Q: What does Boltzmann equation in the hybrid HSE06 give for Sr3GaN3 (P63/m)?
A: The off-diagonal fraction κOD/κL at 300 K from phonon Boltzmann transport at the HSE06 level is 4.65 %, the κL anisotropy (max/min) at 300 K from the HSE06 phonon BTE is 1.54, the smallest principal value of the HSE06 BTE lattice thermal conductivity tensor at 300 K is 4.10 W/m-K, the mean ratio of phonon linewidth to phonon frequency at 300 K from the Boltzmann equation with HSE06 force constants is 2.37 % and the orientation-averaged phonon thermal conductivity at 300 K calculated with the HSE06 hybrid functional is 4.84 W/m-K.

Q: What does Boltzmann equation in the hybrid HSE06 give for Mg₄GeSi (R-3m, no. 166)?
A: The off-diagonal fraction κOD/κL at 300 K from phonon Boltzmann transport at the HSE06 level is 3.37 %, the κL anisotropy (max/min) at 300 K from the HSE06 phonon BTE is 1.12, the smallest principal value of the HSE06 BTE lattice thermal conductivity tensor at 300 K is 6.08 W/m-K, the mean ratio of phonon linewidth to phonon frequency at 300 K from the Boltzmann equation with HSE06 force constants is 1.41 % and the orientation-averaged phonon thermal conductivity at 300 K calculated with the HSE06 hybrid functional is 6.6 W/m-K.

Task: estimate the Boltzmann equation in the hybrid HSE06 result for gadolinium indate (P6₃cm, no. 185).
Answer: off-diagonal fraction κOD/κL at 300 K from phonon Boltzmann transport at the HSE06 level 5.26 % and mean ratio of phonon linewidth to phonon frequency at 300 K from the Boltzmann equation with HSE06 force constants 2.14 %

Q: What does Boltzmann equation in the hybrid HSE06 give for ilmenite cadmium metastannate?
A: The off-diagonal fraction κOD/κL at 300 K from phonon Boltzmann transport at the HSE06 level is 3.49 %, the κL anisotropy (max/min) at 300 K from the HSE06 phonon BTE is 1.46, the smallest principal value of the HSE06 BTE lattice thermal conductivity tensor at 300 K is 5.64 W/m-K, the mean ratio of phonon linewidth to phonon frequency at 300 K from the Boltzmann equation with HSE06 force constants is 1.78 % and the orientation-averaged phonon thermal conductivity at 300 K calculated with the HSE06 hybrid functional is 7.4 W/m-K.

Q: What does Boltzmann equation in the hybrid HSE06 give for KInTe₂ (I4/mcm, no. 140)?
A: The off-diagonal fraction κOD/κL at 300 K from phonon Boltzmann transport at the HSE06 level is 5.77 %, the κL anisotropy (max/min) at 300 K from the HSE06 phonon BTE is 4.11, the smallest principal value of the HSE06 BTE lattice thermal conductivity tensor at 300 K is 0.56 W/m-K, the mean ratio of phonon linewidth to phonon frequency at 300 K from the Boltzmann equation with HSE06 force constants is 3.50 %, the HSE06-BTE ⟨κl⟩ at 300 K is 1.14 W/m-K and the isotropically averaged κph for 20 nm grains at 300 K at the HSE06 level is 0.673 W/m-K.

Q: What does Boltzmann equation in the hybrid HSE06 give for SrHf(BO₃)₂ (R-3, no. 148)?
A: The off-diagonal fraction κOD/κL at 300 K from phonon Boltzmann transport at the HSE06 level is 4.50 %, the κL anisotropy (max/min) at 300 K from the HSE06 phonon BTE is 1.57, the smallest principal value of the HSE06 BTE lattice thermal conductivity tensor at 300 K is 3.60 W/m-K, the mean relative phonon linewidth at 300 K (HSE06) is 2.0 % and the orientation-averaged phonon thermal conductivity at 300 K calculated with the HSE06 hybrid functional is 4.96 W/m-K.

Task: estimate the Boltzmann equation in the hybrid HSE06 result for RaGe₄O₉ (P321, no. 150).
Answer: off-diagonal fraction κOD/κL at 300 K from phonon Boltzmann transport at the HSE06 level 14.49 % and mean relative phonon linewidth at 300 K (HSE06) 1.3 %

Q: What does Boltzmann equation in the hybrid HSE06 give for NaScSi₂O₆ (C2/c, no. 15)?
A: The off-diagonal fraction κOD/κL at 300 K from phonon Boltzmann transport at the HSE06 level is 13.00 %, the κL anisotropy (max/min) at 300 K from the HSE06 phonon BTE is 1.83, the smallest principal value of the HSE06 BTE lattice thermal conductivity tensor at 300 K is 3.53 W/m-K, the mean ratio of phonon linewidth to phonon frequency at 300 K from the Boltzmann equation with HSE06 force constants is 2.10 % and the orientation-averaged phonon thermal conductivity at 300 K calculated with the HSE06 hybrid functional is 4.53 W/m-K.